Computed values

According to DFT-r2SCAN, Sr2Zn4InGa3 (P-4m2) has an absorption of a small sphere in water (400 to 700 nm) of 16 μm²/μm³ and an absorption of a small sphere in water (700 to 1350 nm) of 6.5 μm²/μm³.